First-principles data

Task: estimate the r²SCAN result for MgCaGe (P4/nmm).
Answer: ΔH_f -0.6 eV per atom

Task: estimate the HSE result for delafossite CuGaO2 (R-3m).
Answer: ΔH_f -1.5 eV per atom

Task: estimate the GGA-PBEsol result for Sr3PdAl3Ge2 (P-62m).
Answer: ΔH_f -0.6 eV per atom

Q: What does r²SCAN+D3(BJ)-ATM give for AgCu₃Cs₄Po₄ (I4̄2m)?
A: The ΔH_f is -0.5 eV per atom.

Task: estimate the DFT-LDA result for PbBePAs (I2₁2₁2₁).
Answer: ΔH_f 0.0 eV per atom

Task: estimate the optB88-vdW result for HgIn2PbCl4 (C2/m) (remark: doubtful: it includes the strain energy of another functional's geometry).
Answer: ΔH_f -1.0 eV per atom

Task: estimate the optB88-vdW result for ZrTi4HfN6 (P3m1) (remark: doubtful: it includes the strain energy of another functional's geometry).
Answer: ΔH_f -1.9 eV per atom

Task: estimate the rSCAN result for GaPdNb (P6₃/mmc).
Answer: ΔH_f -0.5 eV per atom

Q: What does GGA-PBEsol give for RuMoHf₂ (P4/mmm)?
A: The ΔH_f is -0.4 eV per atom.

Task: estimate the MACE-MPA-0 (machine-learned potential) result for TaCuO₃ (C2/m).
Answer: ΔH_f -2.2 eV per atom

Q: What does r²SCAN+rVV10 give for SnMgLi₂Se₄ (P2/m) (remark: doubtful: it includes the strain energy of another functional's geometry)?
A: The ΔH_f is -1.1 eV per atom.

Q: What does MACE-MPA-0 (machine-learned potential) give for SnAlLa₂ (Amm2)?
A: The ΔH_f is -0.6 eV per atom.

Q: What does MS0 give for CuNi₂Pt₃ (P4/mmm) (remark: doubtful)?
A: The ΔH_f is -0.2 eV per atom.

Task: estimate the PBEsol+D3(BJ) result for Hg₂Ge₂P₃Bi (C2).
Answer: ΔH_f 0.1 eV per atom

Q: What does r²SCAN+D3(BJ)-ATM give for InHf₄LiC₂ (P6̄m2)?
A: The ΔH_f is -0.6 eV per atom.

Q: What does vdW-DF-cx give for Na2Li2BaP2 (R-3m) (remark: doubtful: it includes the strain energy of another functional's geometry)?
A: The ΔH_f is -0.7 eV per atom.

Task: estimate the AM05 result for Ni₂RhZr₃ (P4/mmm) (remark: doubtful: it includes the strain energy of another functional's geometry).
Answer: ΔH_f -0.5 eV per atom

Q: What does DFT-LDA give for Sr₂LiAsO (P4/mmm)?
A: The ΔH_f is -1.8 eV per atom.

Q: What does SevenNet-0 (machine-learned potential) give for ordered Sn₀.₃₇₅Si₀.₁₂₅Ge₀.₅ (Amm2)?
A: The ΔH_f is 0.1 eV per atom.

Task: estimate the r²SCAN+SOC result for Sr₄GeS₅ (I4/mmm) (remark: doubtful: it includes the strain energy of another functional's geometry).
Answer: ΔH_f -2.0 eV per atom

Q: What does DFT-LDA give for InNaK₂I₄ (P2/m) (remark: doubtful: it includes the strain energy of another functional's geometry)?
A: The ΔH_f is -1.4 eV per atom.

Q: What does HSE06+D3(BJ) give for BSeF (P3m1) (remark: doubtful: it includes the strain energy of another functional's geometry)?
A: The ΔH_f is -1.4 eV per atom.

Q: What does PET-MAD-S 1.6+D3(BJ) (machine-learned potential) give for Sn₃ZrS₇Se (P3m1)?
A: The ΔH_f is -0.9 eV per atom.

Task: estimate the GGA-PBEsol result for ordered BaTe₀.₂₅Se₀.₇₅ (R3̄m).
Answer: ΔH_f -2.0 eV per atom